DFT results

Task: estimate the HSE06 ΔSCF on r²SCAN+rVV10 geometries result for a Cl atom (in Cl3Ti; bonded to Ti) of the adsorbed product of the step TiCl3* → TiCl2* + Cl* (earlier: TiCl4 dissociates at its bond to Cl) on pristine monoclinic HfO₂(1̄11) (surface coverage 0.76 nm⁻²) (remark: its lab check passed, but had no case like this; the product may have lower forms).
Answer: Cl 2p3/2 BE (vs. E_vac of the adsorbate-free surface, one-point calibration to experiment) 204.08 eV